Calculations on a GeLa₅Sn₂(0 1 0) slab (space group No. 55) (slab thickness = 12.7 Å) with r2SCAN meta-GGA yield a surface energy of 0.9 J/m2. Calculations on the (110) surface of Pb4SnSSe4 (space group C2/m) (8.1 Å film) with r2SCAN+SOC (remark: doubtful: it includes the strain energy of another functional's geometry) yield a surface energy of 0.3 J/m2. Calculations on the (11-20) surface of KTlO2 (space group R-3m) (6.9 Å film) with HSE06 hybrid DFT yield a surface energy of 0.5 J/m2. Calculations on a Ta₄TiW₅(1 0 1) slab (space group No. 123) (slab thickness = 9.4 Å) with PET-MAD-S 1.6 (machine-learned potential) yield a surface energy of 3.4 J/m2. With PET-OMat-S (machine-learned potential), we obtain for an AgMgZn₂(1 0 0) slab (space group No. 119) (slab thickness = 8.2 Å) a surface energy of 0.8 J/m2. With DFT (PBEsol), we obtain for a Mo₅Nb₆Pt(0 0 1) slab (space group No. 71) (slab thickness = 20.3 Å) a surface energy of 3.1 J/m2. With r2SCAN+SOC, we obtain for a Ca₂GePt₂(1 0 0) slab (space group No. 43) (slab thickness = 7.3 Å) (remark: doubtful: it includes the strain energy of another functional's geometry) a surface energy of 1.2 J/m2. With GAM, we obtain for the (10-10) surface of CoAgAl2 (space group P-3m1) (9.8 Å film) (remark: doubtful: it includes the strain energy of another functional's geometry) a surface energy of 1.7 J/m2. Calculations on the (11-20) surface of CuAl3 (space group R-3m) (7.0 Å film) with MACE-MPA-0 (machine-learned potential) yield a surface energy of 1.0 J/m2. With r2SCAN+rVV10+SOC, we obtain for the (100) surface of HfNb2Mo8 (space group C2/m) (7.8 Å film) (remark: doubtful: it includes the strain energy of another functional's geometry) a surface energy of 3.5 J/m2. Calculations on a CoNi₂Pt₂(112̄0) slab (space group No. 160) (slab thickness = 6.6 Å) with MACE-MPA-0 (machine-learned potential) yield a surface energy of 2.1 J/m2. Calculations on an AuClCsRb(112̄0) slab (space group No. 160) (slab thickness = 9.6 Å) with HSE06 hybrid DFT yield a surface energy of 0.2 J/m2. With r2SCAN+D3(BJ)-ATM, we obtain for a monoclinic double perovskite InNbO₆Sr₂(0 1 0) slab (slab thickness = 5.8 Å) (remark: doubtful: it includes the strain energy of another functional's geometry) a surface energy of 1.2 J/m2. With DFT (PBEsol), we obtain for the (010) surface of CdSn5Se6 (space group C2/m) (18.8 Å film) a surface energy of 0.4 J/m2. With DFT (PBEsol), we obtain for the (010) surface of Y3Si (space group Pnma) (13.6 Å film) a surface energy of 1.2 J/m2. Calculations on the (100) surface of Sc2ZrGa2 (space group P4/mbm) (11.4 Å film) with r2SCAN meta-GGA yield a surface energy of 1.7 J/m2. Calculations on an Al₆CuRh₅(0 0 1) slab (space group No. 71) (slab thickness = 6.4 Å) with DFT (PBEsol) yield a surface energy of 1.8 J/m2. Calculations on an antifluorite GeMg₂(1 1 0) slab (space group No. 225) (slab thickness = 6.7 Å) with r2SCAN meta-GGA yield a surface energy of 0.9 J/m2. With PET-OMat-S (machine-learned potential), we obtain for a CaGa₃Rh(1 0 0) slab (space group No. 107) (slab thickness = 8.4 Å) a surface energy of 0.7 J/m2. With PET-MAD-S 1.6 (machine-learned potential), we obtain for the (11-20) surface of KRhSe2 (space group R-3m) (7.7 Å film) a surface energy of 0.7 J/m2. With DFT (PBEsol), we obtain for an Ag₂GaPdY₄(101̄0) slab (space group No. 166) (slab thickness = 7.2 Å) a surface energy of 1.3 J/m2. With r2SCAN meta-GGA, we obtain for a Ge₆Mn₆Zr(101̄1) slab (space group No. 191) (slab thickness = 3.8 Å) (remark: doubtful) a surface energy of 1.3 J/m2. Calculations on a GeNb₅(0 1 0) slab (space group No. 65) (slab thickness = 13.5 Å) with vdW-DF3-opt1 (remark: doubtful: it includes the strain energy of another functional's geometry) yield a surface energy of 2.8 J/m2. With DFT (PBEsol), we obtain for a CdS₃Se₂Zn₄(1 0 0) slab (space group No. 119) (slab thickness = 7.8 Å) a surface energy of 0.4 J/m2. With HSE06 hybrid DFT, we obtain for the (11-20) surface of LiSbO3 (space group R-3c) (7.8 Å film) a surface energy of 1.6 J/m2. Calculations on the (110) surface of Zr5VRu4 (space group P4/mmm) (9.1 Å film) with MACE-MPA-0 (machine-learned potential) yield a surface energy of 1.8 J/m2. With r2SCAN+rVV10, we obtain for the (110) surface of Ba2Nb2O7 (space group C2/m) (6.2 Å film) a surface energy of 0.6 J/m2. With PET-OMAD-S (machine-learned potential), we obtain for an Ag₂InZr(1 1 0) slab (space group No. 225) (slab thickness = 9.5 Å) a surface energy of 1.2 J/m2. With r2SCAN meta-GGA, we obtain for the (010) surface of Cu2HgGeS3Te (space group Cm) (7.9 Å film) a surface energy of 0.4 J/m2. With HSE06 hybrid DFT, we obtain for the (001) surface of SrPo (space group Fm-3m) (10.1 Å film) a surface energy of 0.3 J/m2. Calculations on the (110) surface of MnCo5 (space group P4/mmm) (3.4 Å film) with MEAM (force field) yield a surface energy of 1.8 J/m2. With r2SCAN meta-GGA, we obtain for an AlCo₆Fe₅(0 0 1) slab (space group No. 71) (slab thickness = 11.9 Å) a surface energy of 2.9 J/m2.